Simulation summary

The reaction SiF4(g) → SiF3* + F* (dissociative adsorption) at two bonded surface atoms (bare Si and bare Si) on otherwise hydrogen-terminated Si(110) surface (periodic cell with a 1.25 nm² cross section) was studied in HSE06-D3(BJ)//r2SCAN+rVV10 (remark: its k-points omit Γ, so the gap may be too wide), where its calculated gap of the thin slab with its surface states (before the step) equals 1.40 eV, its highest occupied level of the slab (before the step, relative to vacuum) equals -5.35 eV, its lowest unoccupied level of the slab (before the step, relative to vacuum) equals -3.95 eV, its calculated gap of the thin slab with its surface states (at the transition state) equals 2.08 eV and its calculated gap of the thin slab with its surface states (with the products adsorbed) equals 2.50 eV. The reaction O-H* + SiH2(NHtBu)2 → O-SiH(NHtBu)2* + H2 (first ligand exchange) on amorphous SiO2 with 4.1 × 10¹⁴ OH groups/cm² (periodic cell with a 1.45 nm² cross section) was studied in HSE06-D3(BJ)//r2SCAN+rVV10 (remark: one patch of a glass that a learned potential made), where its calculated gap of the thin slab with its surface states (before the step) equals 7.32 eV, its highest occupied level of the slab (before the step, relative to vacuum) equals -9.10 eV, its lowest unoccupied level of the slab (before the step, relative to vacuum) equals -1.78 eV, its calculated gap of the thin slab with its surface states (at the transition state) equals 4.94 eV, its calculated gap of the thin slab with its surface states (after the step, with any gaseous product gone) equals 5.28 eV and its highest occupied level of the slab (after the step, with any gaseous product gone, relative to vacuum) equals -6.70 eV.